DFT results

r²SCAN predicts that Ti2YO5F (Pmc2_1, orthorhombic) has a crystal density of 4.29 g/cc, a formation energy with respect to competing phases of 82 meV atom⁻¹ and an E_coh of 6.72 eV/atom.